DFT results

According to PBE, MoSi2-type Ti2Zn in I4/mmm has a ΔEf of -0.2 eV/atom.
At the PBE level, LaVN2 in P4/nmm shows a largest atom-resolved magnetic moment of 0.19 μ_B, a magnetic polarization J of 0.00 T, a spin polarization ratio at the Fermi energy (absolute value) of 0.0 % and an E(lowest non-FM order) − E(FM) of 0.0 meV per magnetic atom.
At the r2SCAN level, NaNpO3 in Im-3 shows an average volume per atom of 14 Å³ per atom.
According to r2SCAN, rhombohedral VFeCoBe in No. 166 has an atomization energy per atom of 4.65 eV/atom and a total density of states (TDOS) at EF of 0.015 per eV per atom.
At the r2SCAN+U level, tetragonal Mg₄Mn₂HfO₈ in No. 139 shows a largest atom-resolved magnetic moment of 4.20 μ_B, a magnetic polarization J of 0.00 T and an E(lowest non-FM order) − E(FM) of -62 meV per magnetic atom.
According to r2SCAN, LiMg2Mn2Te5 in C2 has a theoretical Eg of 0.0 eV.
At the r2SCAN+rVV10 level, monoclinic TlAgAsTe₂ in No. 14 shows a ΔEf of -0.1 eV/atom.
At the r2SCAN+rVV10 level, trigonal CrVI₆ in No. 162 shows a density ρ of 5.08 g/cc, an energy above the lowest-energy combination of other phases of 32 meV/atom and an atomization energy per atom of 2.82 eV/atom.